Computed values

At the rev-vdW-DF2//r2SCAN+rVV10 level, dicobalt hexacarbonyl tert-butylacetylene adsorbed on a full inhibitor layer of (dimethylamino)trimethylsilane (bound by SiMe3(NMe2) + H* → SiC3H9* + C2H7N; 2.8 per nm²), less one molecule per cell, on non-crystalline SiO$_2$ with 4.1 surface OH groups per square nanometer (1.45 nm² surface unit cell) (remark: not checked against measurements; one patch of a glass that a learned potential made; the slab has a lower form) shows an E$_{ads}$ of the molecule (negative = bound) of -0.79 eV. According to transition-state theory on optB88-vdW//r2SCAN+rVV10, tetrakis(dimethylamido)hafnium adsorbed on a full inhibitor layer of aniline (bound by aniline → C6H6N* + ½ H2; 2.7 per nm²) on W(110) (clean surface) (lateral cell area 1.48 nm², under 10 Pa of gas) (remark: not checked against measurements; with estimated vibrations) has a common logarithm of the fraction of sites occupied by the intact molecule at equilibrium at 250 °C, disregarding reactions of -5.3. At the r2SCAN+rVV10 level, tetrakis(dimethylamido)hafnium adsorbed on bare cubic TaN(100), distorted (1.54 nm² cell) (remark: a structure isn't fully relaxed; includes a rearrangement of the surface; the ideal slab's distortion is peculiar to this cell) shows a shift in the slab cell's dipole moment caused by adsorption (positive end towards vacuum counted as positive) of 0.37 e Å, a ΔΦ$_{ads}$ of -0.50 eV, a zero-point energy correction to the adsorption energy of 0.14 eV and a harmonic ΔS of adsorption at 250 °C and 1 bar of -305 J/(mol K). According to transition-state theory on ωB97M-V//r2SCAN+rVV10, the reaction OctSH → C8H17S* + H* (by S-H scission; OctSH = 1-octanethiol) on amorphous HfO2 with 6.7 OH per nm² (2.39 nm² cell, gas at 10 Pa) (remark: r2SCAN+rVV10 missed its lab check on sticking probabilities; one patch of a glass that a learned potential made; with estimated vibrations) has a common logarithm of the forward reaction rate coefficient (per second, from the adsorbed state) at 250 °C of 7.5.